Computed values

We ran r2SCAN+rVV10 with HSE06 band edges on the YAlO<sub>3</sub>(001)–Al(001) interface and found that its Schottky barrier to the conduction band is 2.86 eV. We ran r2SCAN+rVV10 with HSE06 band edges on P-6m2 ZrTe(10-11) on I41/amd TiO2(101) (remark: this method failed a lab check: a barrier's change between two metals on one substrate) and found that its Schottky barrier to the conduction band is 0.02 eV and its Schottky barrier to the valence band is 3.57 eV.